Simulation summary

Compound & Symmetry & Functional & Result \\
\hline
Cd1 Ga1 P1 S1 & Pca2$_{1}$ & r2SCAN & electronic permittivity by r2SCAN 7.13 \\
C2 K2 Pt1 & P$\bar{3}$m1 & rev-vdW-DF2 & density 4.19 g/cm³; energy above competing phases -9 meV/atom \\
ScVB4 & P6/mmm & r2SCAN & volume 9 Å³/atom \\
Ta7Mo5 & Cmmm & r2SCAN & density 14.29 g/cm³; energy above competing phases 59 meV/atom; cohesive energy 7.11 eV/atom; states at Fermi level 0.77 per eV per atom \\